Within r2SCAN, BFLiO4P [#4] is found to have an energy of formation of -2.6 eV per atom.